First-principles data

1. TiN(111), with a full layer of O in the places of the next N, and H on one O in three, inhibitor layer of bis(dimethylamino)dimethylsilane (bound by SiMe2(NMe2)2 + H* → SiC4H12N* + C2H7N), 1.62 nm² cell: RPBE//r2SCAN+rVV10 (remark: r2SCAN+rVV10 missed its lab check on layers' densities and losses; sensitive to the site; some protons have moved; this layer may not form) reaction energy per added molecule (from 0 to 0.6 per nm²) -0.98 eV, reaction energy per added molecule (from 0.6 to 1.2 per nm²) 0.07 eV, reaction energy per added molecule (from 1.2 to 1.8 per nm²) 0.84 eV, reaction energy per added molecule (from 1.8 to 2.5 per nm²) 1.53 eV
2. zinc blende GaN with Hf on 12.5% of the cation sites and compensating vacancies on 4.17% of the cation sites, stress-free, one quasi-random Ga40Hf6N48 cell: LDA (remark: not checked against measurements) lattice constant a 4.495 Å
3. gaseous SiCl3(OSiH3)⁺, doublet, cation of: trichloro(siloxy)silane: ωB97X-D3(BJ) highest Hirshfeld spin population on one Cl atom 0.37, Hirshfeld spin population on the siloxo ligand 0.60
4. Hf0.5Zr0.5O2:Ce (Pca2₁, Ce on 12.5% of cation sites), (111) film, -2% biaxial strain, Hf14Zr14Ce4O64 SQS cell, single domain, axis 1 = long axis, axis 3 ∥ P (fluorite reference): PBEsol (remark: not checked against measurements) elastic constant C11 385 GPa, elastic constant C22 390 GPa, elastic constant C33 381 GPa, elastic constant C23 145 GPa, elastic constant C13 142 GPa, elastic constant C12 167 GPa
5. AlFI* → AlF* + I* on Al/Co-terminated CoAl(110): harmonic transition-state theory on rev-vdW-DF2 (remark: this method missed its lab check on barriers) log10 of the backward rate constant in s⁻¹ (300 °C, per site at unit coverages) 9.6
6. process TiCl2I(g) + e⁻ → TiClI(g) + Cl⁺(g) + 2e⁻: CCSD(T)//ωB97X-D3(BJ) (remark: not checked against measurements) thermochemical threshold energy at 0 K 17.40 eV
7. fluorosilicate glass (SiOF) with 7% F (modelled as Si36F8O68), reaction Si-F + HCl → Si-Cl + HF of one molecule with one Si-F bond, at one 1.57 Å bond picked as typical, with the attacked Si bonded to 1 F and 3 O, and the leaving F to 1 Si: rev-vdW-DF2 on r2SCAN+rVV10 geometries (remark: not checked against measurements; the glass is a bond-switching model) energy of the molecule beside the bond before it reacts (relative to the free gas and the empty glass) -0.37 eV
8. reactant complex of the gas-phase ligand exchange Ni(CH2CHCH2)Cp + AlI3 → NiCpI + Al(CH2CHCH2)I2, spin-zero state: r2SCAN-D4//ωB97X-D3(BJ) (remark: not checked against measurements) enthalpy at 298 K relative to the separated reactants -46.0 kJ/mol
9. gaseous FeI2(CO)4, name: tetracarbonyldiiodoiron: ωB97M-V//ωB97X-D3(BJ) Fe 3d share of the orbital emptied by vertical ionization 64 %, I 5p share of the orbital emptied by vertical ionization 34 %, root-mean-square radius of the orbital emptied by vertical ionization 1.9 Å
10. monoclinic HfO2 (P21/c), Ti on Hf's site, in its lowest form at each charge: r²SCAN (remark: not checked against measurements) transition level above valence band (0/-1) 3.31 eV, pressure coefficient of the transition level's height above the valence band (0/-1) 25 meV/GPa, pressure coefficient of the transition level's depth below the conduction band (0/-1) -20 meV/GPa
11. an interstitial O2 molecule in amorphous In-Ga-Zn oxide (In:Ga:Zn = 1:3:6), mean over sites beside voids, Fermi level at the conduction band minimum, against O2 gas: r²SCAN (remark: a learned potential made the glass; not checked against measurements, and a related check on crystals missed; without dispersion) formation energy (charge 0) 0.40 eV, formation energy (charge -1) -0.11 eV, formation energy (charge -2) -0.60 eV
12. gas-phase electron-impact dissociative ionization e + AlH(NH2) → AlH⁺ + NH2 + 2e: PBE0-D3(BJ)//ωB97X-D3(BJ) (remark: not checked against measurements) thermochemical threshold energy at 0 K 11.25 eV
13. clean (110) surface of molybdenum, reaction Hacac → acac* + H* (by O-H scission; Hacac = acetylacetone (enol)), cell footprint 1.12 nm², gas pressure set to 10 Pa: transition-state theory on rev-vdW-DF2//r2SCAN+rVV10 (remark: this method missed its lab check on sticking probabilities; with estimated vibrations) log10 of the net rate per site in s⁻¹, ignoring competing reactions (150 °C) 4.4, log10 of the net rate per site in s⁻¹, ignoring competing reactions (250 °C) 4.4, log10 of the net rate per site in s⁻¹, ignoring competing reactions (350 °C) 4.3, log10 of the net rate per site in s⁻¹, ignoring competing reactions (450 °C) 4.3
14. threefold-coordinated Si with two C and one N neighbours and an unpaired dangling bond, near the nitrided SiO₂/4H-SiC(11-20) interface, 0.6 Å into the 4H-SiC from interface 1, total charge 0, reaction: Si• + HCl → Si-Cl + H: r2SCAN+rVV10 (remark: one path at one site in one model; the products have a lower arrangement; not checked against measurements) energy of the final state relative to the neutral dangling bond alone and HCl in the gas 0.01 eV
15. a shorted capacitor of tetragonal (P4mm) BaTiO3 (001) between Rh-ended RhAl(001) electrodes, 16 cation planes thick, ending in TiO2 below and BaO above, CsCl-type RhAl strained to fit the film, abrupt single-domain model, polarized toward the top interface, reached by spontaneous reversal from the opposite polarity: PBEsol on r2SCAN+rVV10 geometries (remark: not checked against measurements; the electrode is strained by up to 5.7%; a band edge may be pinned at the Fermi level) out-of-plane electric field in the film (negative if it opposes the polarization) 0.6 MV/cm
16. reaction C3H8(g) → C2H5(g) + CH3(g), parent molecule: propane: ωB97M-V//ωB97X-D3(BJ) (remark: not checked against measurements) bond dissociation energy at 0 K 3.77 eV
17. Si2Cl6 adsorbed on Si/Ti-terminated Ti5Si3(0001): rev-vdW-DF2 (remark: the program warned about an electronic state; some starts fell apart, so it may be short-lived) shortest bond from adsorbate Cl to surface Ti 2.61 Å, longest Cl-Si bond length within the adsorbate 2.10 Å, Si-Si bond length within the adsorbate 2.38 Å
18. wurtzite ZnO (P63mc), N on O's site next to a vacancy of O, charge +2, spin 1/2, about Cs symmetry, nucleus: N with 4 Zn at 1.88 to 2.07 Å, part of the defect and with the most spin: HSE06 principal ¹⁴N hyperfine value (smallest in size) -11.0 MHz, principal ¹⁴N hyperfine value (middle in size) -11.9 MHz, principal ¹⁴N hyperfine value (largest in size) 84.2 MHz, core-polarization part of the isotropic ¹⁴N hyperfine coupling -33.2 MHz
19. amorphous In-Zn oxide (In:Zn = 1:3), O atom (neighbours Zn at 1.91 Å (which has 4 O), Zn at 1.98 Å (4 O), Zn at 1.99 Å (5 O), Zn at 2.05 Å (5 O); 3.42 Å from the defect) at an O vacancy (charge +1; the missing O was bonded to 1 In and 3 Zn; nearest metals Zn at 1.9 Å, Zn at 1.9 Å, Zn at 2.5 Å, In at 2.6 Å and In at 3.3 Å): LAK on r2SCAN geometries (remark: a learned potential made the glass; it may ionize in a larger cell; this form is never the stable one in HSE06) net s spin on the atom (in its PAW sphere) 0.004 electrons, net p spin on the atom (in its PAW sphere) 0.033 electrons
20. aqueous [La(C6H4O2)(H2O)7]⁺ ion, capped square antiprismatic, singlet, ligand bound by 2 phenolic O; ligand, in any protonation state: catecholate: ωB97M-V/SMD//B3LYP-D4 with no outer waters intrinsic atomic orbital charge on La 1.67 e, intrinsic atomic orbital charge on the catecholate ligand -1.37 e, mean intrinsic atomic orbital charge per water ligand 0.10 e, intrinsic atomic orbital charge on the most positive H 0.425 e
21. MoSi2-type Au2Al (#139), r2SCAN-relaxed structure: r2SCAN + SOC + Boltzmann transport with a constant mean free path (remark: not checked against measurements; the lattice has imaginary phonons at 295 K in one or more functionals) transverse orbital magnetoresistance Δρ/ρ (averaged over three axes, with field times mean free path at 100 T nm) 0.51 %, transverse orbital magnetoresistance Δρ/ρ (averaged over three axes, with field times mean free path at 1000 T nm) 23 %, longitudinal orbital magnetoresistance Δρ/ρ (averaged over three axes, with field times mean free path at 100 T nm) 0.32 %, longitudinal orbital magnetoresistance Δρ/ρ (averaged over three axes, with field times mean free path at 1000 T nm) 16 %
22. amorphous oxide with a metal composition of In:Ga:Zn = 5:1:6, Zn atom (bonded to 4 O at 1.89 to 2.04 Å), melt-quench model no. 1, without defects: HSE06 on r2SCAN geometries (remark: such values missed their lab check; a learned potential made the glass) quadrupole coupling C_Q of ⁶⁷Zn -24.5 MHz
23. asymmetric 48.2° grain boundary (5 -7 1)/(-1 -1 1) (Σ15) in L12 Al3Lu: r²SCAN (remark: not checked against measurements) grain boundary energy 0.96 J/m²
24. bare Ru(0001), tetrakis(tert-butoxo)hafnium adsorbed on a full inhibitor layer of aniline (bound by aniline → C6H6N* + ½ H2; 1.9 per nm²), less one molecule per cell,, 1.57 nm² cell: r2SCAN+rVV10 (remark: not checked against measurements) molecular adsorption energy (negative if bound) -1.79 eV
25. a shorted capacitor of tetragonal (P4mm) KNbO3 (001) between NiO2-ended LaNiO3(001) electrodes, 17 cation planes thick, ending in KO, cubic perovskite LaNiO3 strained to fit the film, abrupt single-domain model: PBEsol on r2SCAN+rVV10 geometries (remark: the same calculation in HSE06 missed its lab check; sensitive to spin; carriers spilled into the film in r2SCAN+rVV10, so barriers and fields reflect a pinned band edge, not the interface) electron barrier (interface that the polarization points away from) 1.71 eV, electron barrier (interface that the polarization points toward) 1.11 eV, hole barrier (interface that the polarization points away from) -0.16 eV, hole barrier (interface that the polarization points toward) 0.44 eV
26. a-Al2O3 on a-InGaZnO4, In atom (bonded to 4 O at 2.07 to 2.29 Å and 1 N at 2.14 Å; bonded to the added N; 1.1 Å into the amorphous InGaZnO4 from the interface) at an O vacancy with added N (charge -1; 2.5 Å into the amorphous InGaZnO4 from the interface) in a stack: HSE06 ΔSCF (remark: atoms' shifts narrowly missed their lab check; one small model of the interface; includes a wider rearrangement of the stack) core-level In 3d binding-energy shift (relative to the mean line inside the amorphous InGaZnO4 without the defect) -0.06 eV
27. Si(001)/Si4O5N2 interface, Si dangling bond (backed by three Si, a centre of the Pb family) near the interface, depth in Si = 0.9 Å, relative to interface 1: HSE06 (remark: one site in one model; shallow levels aren't counted) stable charge with the Fermi level at the VBM of Si 0.00 e, stable charge with the Fermi level at the CBM of Si -1 e
28. GaAs (F-43m), As on Ga's site at the Ga core of the 30° Shockley partial, Burgers vector 1/6⟨112⟩, line along ⟨110⟩, glide plane (111), core structure: glide set, with its core atoms paired along the line, one defect per 16.0 Å of line: r²SCAN (remark: not checked against measurements) transition level above the bulk valence band (+2/+1, in the bulk) 0.22 eV, transition level above the bulk valence band (+1/0, in the bulk) 0.61 eV
29. amorphous oxide with a metal composition of In:Ga:Zn = 1:2:1, O atom (bonded to 3 Ga at 1.88 to 1.98 Å), melt-quench model no. 1, without defects: HSE06 on r2SCAN geometries (remark: such values missed their lab check; a learned potential made the glass) quadrupole coupling C_Q of ¹⁷O 5.18 MHz
30. gas-phase reaction GaMe → Ga + Me: CCSD(T)//PBE0-D3(BJ) (remark: not checked against measurements) bond dissociation enthalpy at 298 K 259.7 kJ/mol
31. the gas-phase ion-pair formation e⁻ + Mo(NtBu) → Mo⁻ + NtBu⁺ (rearranged) + e⁻: CCSD(T)//ωB97X-D3(BJ) (remark: not checked against measurements; some of this molecule's thresholds have a large triples correction; a ground state's spin is unsure; spin-contaminated) thermochemical threshold energy at 0 K 9.20 eV
32. Cu native-oxide surrogate, Cu2O(100) with 5.6 bridging OH per square nanometer, reaction O-H* + Hf(NMe2)4 → O-Hf(NMe2)3* + HNMe2 (Hf(NMe2)4 = tetrakis(dimethylamido)hafnium) at a full inhibitor layer of 3-hexyne (bound by hexyne + H* → C6H11*; 2.8 per nm²), less one molecule per cell,, cell footprint 1.43 nm², gas pressure set to 10 Pa: transition-state theory on rev-vdW-DF2//r2SCAN+rVV10 (remark: not checked against measurements; with estimated vibrations) log10 of the net rate per site in s⁻¹, ignoring competing reactions (150 °C) -7.3, log10 of the net rate per site in s⁻¹, ignoring competing reactions (250 °C) -7.2, log10 of the net rate per site in s⁻¹, ignoring competing reactions (350 °C) -7.1